Calculated properties

crystal	symmetry	system	theory	remark	result
D022 niobium trialuminide	-	+2% biaxial strain in the (110) plane	PET-OMAD-S (machine-learned potential)	-	volume 16.2 Å³ per atom
MnFe2Al3	Cmmm	-	PET-OMat-S (machine-learned potential)	-	lowest optical phonon at the zone centre (negative if imaginary) -61.54 cm⁻¹
ordered Ta1.5Nb0.5O3	P-1	-	r2SCANh	-	theoretical band gap 0.95 eV
Cu2CrGeSe4	Pmn2_1	-	GAM	-	magnetic moment 0.50 μB per atom
SrBi2TiO6	R3	-	SCAN	-	volume 14.8 Å³ per atom
Y2CoPt3Si4	P-4m2	-	PBEsol	-	density of states within about 0.2 eV of the Fermi level 0.449 states/eV per atom; spin polarisation near the Fermi level 11.54 %; shear modulus (Hill average) 60.15 GPa; Young's modulus (Hill average) 161.0 GPa; elastic constant C11 238.4 GPa; elastic constant C12 100.4 GPa
α-Bi2SeO5	Aem2	-	sX-LDA	-	theoretical smallest direct gap 3.813 eV
Ru6Rh4CuNi	P3m1	-	PET-OMat-S (machine-learned potential)	-	volume 13.6 Å³ per atom
Co4Ag3	R-3m	-0.75% uniaxial strain along [11-20]	PET-OMat-S (machine-learned potential)	-	volume 13.9 Å³ per atom
Mg4Au3Sb	I4/mmm	-	r2SCAN	-	theoretical band gap 0.00 eV
MnInSi	Pnma	-	PBEsol	doubtful: the gap is so narrow that the bands may be inverted	electron effective mass 1.74 electron masses
SnTaSTe3	P3m1	-	MS-PBEl	-	density of states within about 0.2 eV of the Fermi level 0.779 states/eV per atom
LaNbVSi2C	P4/mmm	at 5 GPa	PBEsol	-	volume 15.8 Å³ per atom
V2Se5	Pmmn	-	HISS	-	theoretical smallest direct gap 1.545 eV
C16H2Br2F10N4	P-1	at 4 GPa	HSE06+D3	-	theoretical band gap 2.54 eV
Cd2Zn3SSe4	R3m	-	PBEsol+D3(BJ)	-	electron effective mass 0.10 electron masses
ordered Ba0.5Sr0.5S0.5Te0.5	R3m	-	HSE06	-	bulk modulus 38 GPa
Sn3SeTe2	P-3m1	P3m1 order with 17% unlike pairs	SOGGA	-	volume 28.8 Å³ per atom
NaHgS	C2/m	-	PET-MAD-S 1.6 (machine-learned potential)	-	bulk modulus 16 GPa
Li2Al	Cmcm	on the lattice of Ti2Al	PBEsol	doubtful: a control may not isolate what it is meant to, or may not be quite as described	density of states within about 0.2 eV of the Fermi level 0.343 states/eV per atom
TlCu3Se2	C2/m	-	MACE-MPA-0 (machine-learned potential)	-	volume 20.4 Å³ per atom
ordered Sc0.4In0.2Al0.4N	P-1	-	N12	-	formation energy -0.94 eV per atom
ordered Ga0.6Al0.4P0.2Sb0.8	R3m	-	MACE-MPA-0 (machine-learned potential)	-	elastic constant C44 24.01 GPa; Poisson's ratio (Hill average) 0.289; Vickers hardness (empirical estimate) 4.028 GPa; longitudinal speed of sound in a polycrystal 4.415 km/s; transverse speed of sound in a polycrystal 2.404 km/s; elastic Debye temperature 262.6 K
Hf4MnFe3	P4/mmm	at 2 GPa	PBEsol	-	density of states within about 0.2 eV of the Fermi level 0.611 states/eV per atom; largest spin moment on one atom 0.001 μB
Co6PdNi	Pmm2	-	PBEsol	-	formation energy 0.04 eV per atom
4H-germanium	-	-	optB88-vdW	doubtful: differences from other cells or methods may come from unequal k-meshes, smearings or other settings	lowest optical phonon at the zone centre (negative if imaginary) 45.60 cm⁻¹
AgAu5In4Sb4	P-1	+0.5% biaxial strain in the (100) plane	r2SCAN	-	longest distance from In to its first shell of neighbours 2.913 Å; strain normal to the (100) plane -0.494 %
spinel ZnGa2O4	Fd-3m	-	HSE12	-	theoretical smallest direct gap 5.075 eV
tin sesquiselenide	R-3	-	MS-B86bl	-	density of states within about 0.2 eV of the Fermi level 0.295 states/eV per atom
ordered In0.2Ga0.8P0.8Sb0.2	Imm2	+2% biaxial strain in the (001) plane	PET-MAD-S 1.6+D3(BJ) (machine-learned potential)	-	volume 22.7 Å³ per atom
cesium sodium scandium chloride double perovskite	-	on the lattice of Cs2NaTbCl6	PBEsol	-	mean distance to the nearest neighbour 2.786 Å; mean distance from the Sc site to its 6 nearest neighbours 2.495 Å
C30H18	C2/c	-	rVV10	-	electron effective mass 1.20 electron masses